Simulation summary

Formula; Symmetry; Theory; Remark; Debye average elastic wave velocity (vm) [km s⁻¹]; Fastest elastic wave speed in any crystal direction [km s⁻¹]; Lowest elastic wave velocity along any direction [km s⁻¹]; Characteristic acoustic impedance of the polycrystalline material [MRayl]; Cahill minimum thermal conductivity κ_min at 300 K [W/m-K]
Rh3ScB2; P-62m, no. 189; DFT (r2SCAN); metallic, and in good metals electrons carry most of the heat; 3.95; 6.86; 3.03; 55.4; 1.17
PdAu2O4; Cmmm; DFT (r2SCAN); -; 1.73; 5.56; 1.08; 30.9; 0.61
rutile-type ZrO2; P42/mnm; DFT (r2SCAN); -; 4.71; 9.39; 2.69; 42.8; 1.30
Al3Be3C3N; R3m, no. 160; DFT (r2SCAN); -; 7.93; 12.38; 6.55; 33.3; 1.78
GaCoLa2O6; R-3, no. 148; DFT-PBEsol; -; 2.75; 6.58; 1.56; 43.7; 1.04
CsBrF; I4/mmm, no. 139; DFT (r2SCAN); -; 1.50; 3.67; 1.07; 11.3; 0.30
irarsite (IrAsS); P213, no. 198; DFT (r2SCAN); -; 3.84; 6.29; 3.16; 59.2; 0.97
γ-CuI; F-43m; r2SCAN+rVV10; -; 1.80; 3.62; 1.22; 20.1; 0.40
LuOI; R-3m; r2SCAN+rVV10; -; 1.76; 4.01; 1.13; 24.1; 0.44
NaCo2AuO4; P-6m2; r2SCAN+U; -; 3.52; 6.52; 2.43; 49.0; 1.23
Ni2BaRaO6; P-6m2, no. 187; r2SCAN+U; -; 2.18; 6.19; 1.15; 31.2; 0.78
ScKOF2; P4/mmm, no. 123; DFT (r2SCAN); -; 4.72; 9.79; 3.37; 24.3; 1.23
Zr3Ni3Sb4; I-43d; DFT (r2SCAN); -; 3.21; 5.26; 2.80; 42.7; 0.78
SrP5; P21/m; DFT (r2SCAN); metallic, and in good metals electrons carry most of the heat; 2.93; 6.28; 1.99; 14.2; 0.67
La4Ac2O6Te3; I4/mmm; DFT-PBEsol; -; 2.41; 4.52; 1.78; 29.6; 0.56
LiFe3NiP12; R-3; DFT (r2SCAN); metallic, and in good metals electrons carry most of the heat; 5.61; 8.45; 4.99; 36.1; 1.36